Computed values

Task: estimate the rev-vdW-DF2 result for surface-bound atomic boron on iridium (100) (boron coverage of 1.7 nm⁻², most stable position) (remark: this method missed its lab check on pure metals; the real surface reconstructs, unlike this one).
Answer: E_ads(B) vs. BH₃(g) − 3/2 H₂(g) (exothermic if < 0) -2.47 eV